Simulation summary

With ωB97M-V//ωB97X-D3(BJ), we obtain for gaseous Si(OMe)2(OEt) (name: ethoxodimethoxosilicon) a Si 3p share of the orbital emptied by vertical ionization of 30 %, a O 2p share of the orbital emptied by vertical ionization of 29 %, a Si 3s share of the orbital emptied by vertical ionization of 27 %, a share of the orbital emptied by vertical ionization that lies outside the free atoms' occupied shells of 6 % and a root-mean-square radius of the orbital emptied by vertical ionization of 1.7 Å. With PBEsol ΔSCF on r2SCAN+rVV10 geometries, we obtain for a Si atom (in C2H6ClSi; bonded to 2 C and Cl, and to Rh of the surface) of reacted SiMe2Cl2 (split into C2H6ClSi (on Rh) and Cl (on Rh)) on Rh(111) (clean surface) (adsorbed at a surface density of 1.01 × 10¹⁴ per cm²) (remark: its lab check passed, but had no case like this; other products may be lower) a core-level Si 2p3/2 binding energy (from the Fermi level, calibrated to one measured line) of 99.99 eV. Calculations on a Zn atom (bonded to 5 O at 2.00 to 2.25 Å) in amorphous oxide with a metal composition of In:Ga:Zn = 2:2:1 (no defects, quench #3) with r2SCAN with semicore states (remark: such values missed their lab check; a learned potential made the glass) yield a quadrupole coupling C_Q of ⁶⁷Zn of 13.5 MHz. Calculations on the reaction As-Se + H2O → As-OH + H-Se of one molecule with one As-Se bond in a-As2Se3 (reaction at the bond whose TS lies lowest of those examined) with rev-vdW-DF2 on r2SCAN+rVV10 geometries (remark: barely checked against measurements; a learned potential made the glass; probably about 0.2 eV too low, to judge by coupled cluster on molecules; the molecule may have easier ways to react) yield an activation barrier (from the molecule's lowest state beside the bond) of 0.71 eV.